V2BiLuO8 [I-4]; DFT-PBEsol; E_f -2.51 eV/atom